Calculated properties

MACE-MPA-0 (machine-learned potential) predicts that Cd₂Hg₃Te₆Zn [P1, No. 1] has a transverse speed of sound in a polycrystal of 1.464 km/s and an elastic Debye temperature of 148.6 K.
r2SCAN+D3(BJ)-ATM gives an ultrathin sheet of Hf₂Se₆Zr [C2/m, No. 12] (2L) an electron affinity of 5.13 eV.
r2SCAN meta-GGA predicts that the point defect Niᵢ (q = 0) in NiPt₃Si₄ [Pm, No. 6] (32-atom cell, μ_i = μ_i(pure element)) has a formation energy of 0.34 eV.
rVV10 predicts that SnGeSe2 [Pmn21] has a bulk modulus of 28 GPa.
DFT-LDA gives the (101) surface plane of Sr-122 [I4/mmm, No. 139] (d_slab = 3.8 Å) (remark: doubtful: it includes the strain energy of another functional's geometry) a surface energy of 1.43 J/m2.
PET-OMAD-S (machine-learned potential) gives the (11-20) surface of Zn2SeTe [P3m1] (10.3 Å film) a surface energy of 0.26 J/m2.
rev-vdW-DF2 gives an ultrathin sheet of molybdenum ditelluride [P2₁/m, No. 11] (3L) a density of states within about 0.2 eV of the Fermi level of 0.318 states/eV per atom.
GLLB-SC predicts that the point defect Te_Pb (q = 0) in PbSeTeZn [R3m, No. 160] (28-atom supercell) has a calculated widest gap near the Fermi level of 0.872 eV and a calculated gap between filled and empty levels of 0.872 eV.
DFT (PBEsol) predicts that K substituting for La in CaCu5-type LaNi5 [P6/mmm] (25% K) (remark: doubtful) has a net spin moment of the cell of 6.157 μB.
r2SCAN meta-GGA gives the (100) surface plane of monoclinic titanium monoxide (d_slab = 12.3 Å) a calculated band gap of 0.00 eV.
DFT-LDA gives hcp yttrium (remark: doubtful) a mean Fermi velocity of 2.681 10⁵ m/s.
HSE06@PBE gives the (11-20) surface plane of ordered In₀.₅Al₀.₅P₀.₅As₀.₅ [P3m1, No. 156] (d_slab = 6.2 Å) an electron affinity of 4.18 eV.
DFT (PBE) gives cesium lithium chromate [F-43m, No. 216] a volume of 19.9 Å³/atom.
In the lab, the (110) surface of GaAs (F-43m) shows a surface energy of 0.87 J/m² ((110) face, fracture energy, fracture experiments). PBE+D3(BJ) predicts that the (110) surface plane of zinc blende gallium arsenide [F-43m, No. 216] (d_slab = 16.3 Å) (remark: doubtful: it includes the strain energy of another functional's geometry) has a surface energy of 0.82 J/m2.
DFT (PBE) predicts that the (110) surface plane of Ru₂TaTi [Fm-3m, No. 225] (d_slab = 8.8 Å) has a mean distance to the nearest neighbour of 2.626 Å, a distance between the film's outermost nuclei of 6.813 Å and a shortest distance between two atoms of 2.526 Å.
PET-OMat-S (machine-learned potential) gives Fe₅Ni₄Pt [P4/mmm, No. 123] a formation energy of -0.07 eV/atom.